First-principles data

[rVV10] RhC₆N₆H₃ [P3̄1m], -1.2% biaxial strain in the (0001) plane (remark: doubtful: the result may have an error that comes from the set-up or the analysis): electron band mass = 2.13 mₑ
[SCAN] TeAsI [P21/m]: electron band mass = 0.24 mₑ
[PBEsol] Ba₂SrZr₃O₉ (barium strontium zirconium oxide) [Pmm2]: electron band mass = 0.56 mₑ
[vdW-DF2] beta-TeO2 [Pbca]: electron band mass = 0.55 mₑ